First-principles data

- polar Pca2₁ phase of HfO$_{2}$ with 6.25 cat.% Y and 3.12 cat.% Mo, no applied stress, random alloy modelled by one Hf$_{29}$Y$_{2}$MoO$_{64}$ SQS, single-domain, axis convention: 1 the longest axis, 3 parallel to P on the fluorite-referenced branch: DFT-r2SCAN (remark: not checked against measurements) elastic stiffness C$_{11}$ 344 GPa, elastic stiffness C$_{22}$ 393 GPa, elastic stiffness C$_{33}$ 391 GPa, elastic stiffness C$_{23}$ 126 GPa, elastic stiffness C$_{13}$ 100 GPa, elastic stiffness C$_{12}$ 128 GPa
- GaN (wurtzite), Li content 16.7% and Ta content 16.7% of cation sites, 0 GPa, Ga$_{32}$Li$_{8}$Ta$_{8}$N$_{48}$ quasirandom supercell, single configuration, one polar domain: DFT-r2SCAN (remark: not checked against measurements) elastic stiffness C$_{11}$ 247 GPa, elastic stiffness C$_{12}$ 108 GPa, elastic stiffness C$_{13}$ 81 GPa, elastic stiffness C$_{33}$ 185 GPa, elastic stiffness C$_{44}$ 73 GPa
- polar o-phase HfO$_{2}$ (Pca2_1) doped with Ca on 3.12% of cation sites, with 1.56% of the O sites vacant for charge compensation and a further 3.12% vacant uncompensated, no applied stress, random alloy modelled by one Hf$_{31}$CaO$_{61}$ SQS, single-domain, axis convention: 1 the longest axis, 3 parallel to P on the fluorite-referenced branch: DFT (LDA) (remark: not checked against measurements) elastic stiffness C$_{11}$ 396 GPa, elastic stiffness C$_{22}$ 383 GPa, elastic stiffness C$_{33}$ 371 GPa, elastic stiffness C$_{23}$ 134 GPa, elastic stiffness C$_{13}$ 133 GPa, elastic stiffness C$_{12}$ 164 GPa
- polar orthorhombic (Pca21) HfO2 with Se on 1.56% of the anion sites, stress-free, Hf32O63Se cell, single domain, axis 1 the long one and 3 along the polarization as counted from fluorite: DFT-PBEsol (remark: not checked against measurements) elastic stiffness C$_{11}$ 379 GPa, elastic stiffness C$_{22}$ 380 GPa, elastic stiffness C$_{33}$ 370 GPa, elastic stiffness C$_{23}$ 129 GPa, elastic stiffness C$_{13}$ 113 GPa, elastic stiffness C$_{12}$ 154 GPa
- polar Pca2₁ phase of Hf$_{0.5}$Zr$_{0.5}$O$_{2}$ with 6.25 cat.% Mg and 6.25 cat.% W, no applied stress, random alloy modelled by one Hf$_{14}$Zr$_{14}$Mg$_{2}$W$_{2}$O$_{64}$ SQS, single-domain, axis convention: 1 the longest axis, 3 parallel to P on the fluorite-referenced branch: DFT-PBEsol (remark: not checked against measurements) elastic stiffness C$_{11}$ 335 GPa, elastic stiffness C$_{22}$ 365 GPa, elastic stiffness C$_{33}$ 359 GPa, elastic stiffness C$_{23}$ 120 GPa, elastic stiffness C$_{13}$ 98 GPa, elastic stiffness C$_{12}$ 131 GPa
- HfO$_{2}$ (polar orthorhombic Pca2₁) doped with Ho on 12.5% of the cation sublattice and charge-balanced by vacancies on 3.12% of O sites, no applied stress, random alloy modelled by one Hf$_{28}$Ho$_{4}$O$_{62}$ SQS, single-domain, axis convention: 1 the longest axis, 3 parallel to P on the fluorite-referenced branch: DFT (LDA) (remark: not checked against measurements) elastic stiffness C$_{11}$ 362 GPa, elastic stiffness C$_{22}$ 396 GPa, elastic stiffness C$_{33}$ 398 GPa, elastic stiffness C$_{23}$ 142 GPa, elastic stiffness C$_{13}$ 132 GPa, elastic stiffness C$_{12}$ 161 GPa
- wurtzite ZnO with cerium substituted on 2.08% of cation sites and a compensating cation-vacancy concentration of 2.08% of cation sites, 0 GPa, Zn$_{46}$CeO$_{48}$ quasirandom supercell, single configuration, one polar domain: DFT (LDA) (remark: not checked against measurements) elastic stiffness C$_{11}$ 195 GPa, elastic stiffness C$_{12}$ 121 GPa, elastic stiffness C$_{13}$ 109 GPa, elastic stiffness C$_{33}$ 225 GPa, elastic stiffness C$_{44}$ 33 GPa
- polar Pca2₁ phase of HfO$_{2}$ with 3.12 cat.% Ca and 6.25 cat.% Ta, no applied stress, random alloy modelled by one Hf$_{29}$Ta$_{2}$CaO$_{64}$ SQS, single-domain, axis convention: 1 the longest axis, 3 parallel to P on the fluorite-referenced branch: r²SCAN+rVV10 (remark: not checked against measurements) elastic stiffness C$_{11}$ 399 GPa, elastic stiffness C$_{22}$ 409 GPa, elastic stiffness C$_{33}$ 396 GPa, elastic stiffness C$_{23}$ 132 GPa, elastic stiffness C$_{13}$ 117 GPa, elastic stiffness C$_{12}$ 154 GPa